Calculated properties

Calculations on Ta3W2Ti (P3m1) with PET-MAD-S 1.6 (machine-learned potential) (remark: without LO-TO splitting) yield a top zone-centre optical mode of 222 1/cm.
Calculations on Cd4HgTe5 (#119) with DFT (PBEsol) (remark: without LO-TO splitting) yield a top zone-centre optical mode of 157 1/cm.
Calculations on BaCa2MgSi2O8 (P-3) with DFT (PBEsol) (remark: without LO-TO splitting) yield a top zone-centre optical mode of 984 1/cm.
With DFT (PBEsol), we obtain for As4HgSc4Se (#160) (under uniaxial strain of -3% in the [11-20] direction) (remark: without LO-TO splitting) a top zone-centre optical mode of 298 1/cm.
Calculations on Mg2Pd3Sc (#123) (under uniaxial strain of +1.5% in the [110] direction) with DFT (PBEsol) (remark: without LO-TO splitting) yield a top zone-centre optical mode of 313 1/cm.
With PBEsol0, we obtain for LiScSe4Zn2 (#121) (under 0.5 GPa) (remark: without LO-TO splitting) a top zone-centre optical mode of 370 1/cm.
With DFT (PBEsol), we obtain for ZrCu2Zn (Fm-3m) (remark: without LO-TO splitting) a top zone-centre optical mode of 224 1/cm.
With DFT (PBEsol), we obtain for NaHgSbS4 (I-4) (on the lattice of NaHgPS4) (remark: without LO-TO splitting) a top zone-centre optical mode of 374 1/cm.
With SevenNet-0 (machine-learned potential), we obtain for FH2Tl3 (#139) (remark: without LO-TO splitting) a top zone-centre optical mode of 953 1/cm.
Calculations on SSeZr (#11) (biaxially strained by -0.75% in the (100) plane) with rVV10 (remark: without LO-TO splitting) yield a top zone-centre optical mode of 305 1/cm.
With DFT (PBEsol), we obtain for AsB2N (#122) (remark: without LO-TO splitting) a top zone-centre optical mode of 876 1/cm.
With DFT (PBEsol), we obtain for AgBr6LiSn2 (#146) (in the NaLiSn2Br6 lattice) (remark: without LO-TO splitting) a top zone-centre optical mode of 202 1/cm.
Calculations on Tl2ZrF6 (P-3m1) (at 2.5 GPa) with DFT (PBEsol) (remark: without LO-TO splitting) yield a top zone-centre optical mode of 575 1/cm.
With PET-OMat-S (machine-learned potential), we obtain for SSc2Te (#160) (biaxially strained by +2% in the (11-20) plane) (remark: without LO-TO splitting) a top zone-centre optical mode of 317 1/cm.
With DFT (r2SCAN), we obtain for Au3GaLa2 (#25) (remark: without LO-TO splitting) a top zone-centre optical mode of 197 1/cm.
With N12, we obtain for Pd2Zr (#139) (remark: without LO-TO splitting) a top zone-centre optical mode of 176 1/cm.
Calculations on Ni5Pt (#187) (biaxially strained by -1.5% in the (0001) plane) with PET-OMat-S (machine-learned potential) (remark: without LO-TO splitting) yield a top zone-centre optical mode of 284 1/cm.
With DFT (r2SCAN), we obtain for AlAuZr (#216) (remark: without LO-TO splitting) a top zone-centre optical mode of 255 1/cm.
With DFT (PBEsol), we obtain for In5P2As3 (I-4m2) (remark: without LO-TO splitting) a top zone-centre optical mode of 309 1/cm.
Calculations on GeNZr2 (#194) with DFT (r2SCAN) (remark: without LO-TO splitting) yield a top zone-centre optical mode of 510 1/cm.
With PET-MAD-S 1.6 (machine-learned potential), we obtain for As4BeSi2Zn (#82) (remark: without LO-TO splitting) a top zone-centre optical mode of 516 1/cm.
Calculations on Ag2Pd3Sn2 (#160) with PET-OMAD-S (machine-learned potential) (remark: without LO-TO splitting) yield a top zone-centre optical mode of 195 1/cm.
With DFT (PBEsol), we obtain for NiSiV2 (#123) (remark: without LO-TO splitting) a top zone-centre optical mode of 392 1/cm.
Calculations on Al2Ga2S5Se (#5) with DFT (r2SCAN) (remark: without LO-TO splitting) yield a top zone-centre optical mode of 395 1/cm.